{"formula": "CaIrGa₅", "sg": "P4/mmm, #123", "xc": "r2SCAN", "N(E_F) [per eV per atom]": 0.28}
{"formula": "Pt₂GaSi", "sg": "Pmmn, #59", "xc": "r2SCAN", "Pt 5d contribution to N(E_F) in states per eV per Pt atom": 0.19, "Ga 4s contribution to N(E_F) in states per eV per Ga atom": 0.069, "Ga 4p contribution to N(E_F) in states per eV per Ga atom": 0.31, "Si 3p contribution to N(E_F) in states per eV per Si atom": 0.37}
{"formula": "Mg₂HgS₃", "sg": "Fdd2, #43", "xc": "r2SCAN", "pressure derivative of the band gap [meV/GPa]": 54.7, "theoretical band gap volume deformation potential [eV]": -3.23, "theoretical logarithmic volume derivative of the minimum direct bandgap [eV]": -3.23, "bulk modulus [GPa]": 59.1}
{"formula": "TiRhPtZn", "sg": "F-43m, #216", "xc": "r2SCAN", "electron occupation of the 3d subshell per titanium atom": 2.8, "band center ε_3d − E_F of occupied Ti states [eV]": -3.08, "electron occupation of the 4d subshell per rhodium atom": 8.5, "band center ε_4d − E_F of occupied Rh states [eV]": -3.05, "electron occupation of the 5d subshell per platinum atom": 9.0, "band center ε_5d − E_F of occupied Pt states [eV]": -4.39}
{"formula": "Rh2Zn2Si", "sg": "P4/mbm", "xc": "r2SCAN", "free-carrier plasma frequency [eV]": 4.93, "r.m.s. Fermi speed [×10⁵ m/s]": 5.67, "ρλ [×10⁻¹⁶ Ω m²]": 12.7, "minimum plasma frequency [eV]": 3.77, "maximum plasma frequency [eV]": 6.67, "product of bulk resistivity and mean free path (ρ_0λ) along the optimal axis [×10⁻¹⁶ Ω m²]": 7.26}
{"formula": "Mg8RhGe2", "sg": "C2/m", "xc": "r2SCAN", "volume-specific absorption cross-section σ_abs/V of a small sphere in H₂O (400–700 nm) [μm²/μm³]": 10, "volume-specific absorption cross-section σ_abs/V of a small sphere in H₂O (700–1350 nm) [μm²/μm³]": 3.5}
{"formula": "C₁₃H₁₄FNO₆", "sg": "P-1, #2", "xc": "r2SCAN+rVV10 shifted to the HSE06 gap", "refractive index n (λ → ∞)": 1.69, "high-frequency dielectric constant": 2.85, "optical constant n at 589 nm": 1.73, "double refraction at long wavelengths": 0.190, "birefringence Δn at 589 nm": 0.228, "Abbe number (ν_d)": 22}
{"formula": "CaIn2Te4", "sg": "I-4", "xc": "r2SCAN+rVV10", "heat of formation [eV atom⁻¹]": -0.76}
{"formula": "Ca₃LaNi₂", "sg": "C2/m, #12", "xc": "r2SCAN+rVV10", "resistivity–mean free path product along the worst axis [×10⁻¹⁶ Ω m²]": 35.4, "spin polarization of the current [%]": 5}
{"formula": "Y₃Sc", "sg": "P-6m2, #187", "xc": "r2SCAN", "shortest Y–Sc bond length [angstrom]": 3.44, "Y–Y nearest-neighbor distance [angstrom]": 3.56}
{"formula": "Ca4NiGa", "sg": "C2/c", "xc": "r2SCAN", "shortest Ca–Ni bond length [angstrom]": 2.91, "shortest Ca–Ga bond length [angstrom]": 3.12}
{"formula": "PtI₂Cl₂", "sg": "Cmmm, #65", "xc": "r2SCAN+rVV10", "E_hull [meV atom⁻¹]": 0.0, "E_coh per atom [eV atom⁻¹]": 2.78, "crystallographic density D_x [g/cm3]": 6.21, "formation energy with SOC [eV atom⁻¹]": -0.449}
{"formula": "V₂FeRu", "sg": "P4/mmm, #123", "xc": "r2SCAN", "magnetization M [Bohr magnetons per atom]": 0.30}
{"formula": "Sr4FeRh2O9", "sg": "P321", "xc": "r2SCAN+U", "atomic volume [Å³ per atom]": 13.4}
{"formula": "NiTi₂Te₄", "sg": "C2/m, #12", "xc": "r2SCAN", "d ln M/d ln V": 8.46, "bulk modulus [GPa]": 46.4}
{"formula": "Ce(AsO₄)Cl", "sg": "C2/m, #12", "xc": "r2SCAN", "theoretical bandgap [eV]": 1.36}